Simulation summary

Si(110), with one H on each top Si atom, then modified (added H: 9.6 per nm²), recoil ejection of SiH3 from the surface, kick along the outward normal to the group SiH3 as a whole, which has 1 Si-Si bond to the surface and whose Si lies 2.44 Å below the highest atom, 1.25 nm² cell at 0 K, one trajectory after a recoil of 8.292 eV / r2SCAN molecular dynamics / SiH3 displacement along the outward normal at t = 7.39 fs: 0.53 angstrom / SiH3 displacement along the outward normal at t = 14.99 fs: 1.04 angstrom / SiH3 displacement along the outward normal at t = 22.61 fs: 1.54 angstrom / SiH3 displacement along the outward normal at t = 29.8 fs: 2.00 angstrom / SiH3 displacement along the outward normal at t = 37.55 fs: 2.50 angstrom / SiH3 displacement along the outward normal at t = 45.65 fs: 3.01 angstrom